the reaction MoCl4* + Si* → MoCl3* + SiCl* on Si-terminated Mo3Si(110) precovered with 8.9 Si per nm², 1.35 nm² cell
functional: r2SCAN+rVV10//rev-vdW-DF2
remark: the same calculation in rev-vdW-DF2 missed its lab check on clean surfaces' barriers
energy barrier measured from the isolated adsorbed reactants: 0.77 eV
change in transition-state energy from the clean surface, with both energies relative to the gas: 1.11 eV

the aqueous cleavage of the Si-O bond of SiF3-OAl(OH)2(H2O) (a cluster model of a silicate of Al) by water, 3 further explicit waters, in pure water, associative path
functional: LC-ωPBE-D3(BJ)/SMD//B3LYP-D4
remark: this method missed its lab check; the change with temperature is unreliable; the metal has fewer neighbors than in many solids, so may react far more easily than its film; the metal may hold too few waters; forms with a further bridge, which can be much lower, were left out
log₁₀(k_TST/s⁻¹) per bond (pure H₂O, 80 °C): 6.0
log₁₀(k_TST/s⁻¹) per bond (pure H₂O, 160 °C): 6.6

interstitial Mo in amorphous La2Si2O7, q = 0, cell-to-cell mean
functional: DD-PBE0 on r2SCAN geometries
remark: not checked against measurements; a learned potential made the glass
migration barrier over 10 Å from the lowest-energy site: 2.84 eV

amorphous In2O3, In atom (bonded to 6 O; 2.68 Å from the defect) at interstitial H (charge +1; as a hydroxyl; nearest metals In at 2.4 Å, In at 2.6 Å, In at 2.7 Å, In at 2.9 Å and In at 3.0 Å)
functional: LAK on r2SCAN geometries
remark: such values missed their lab check, which had only other elements; a learned potential made the glass
quadrupole coupling constant C_Q of ¹¹⁵In: 185 MHz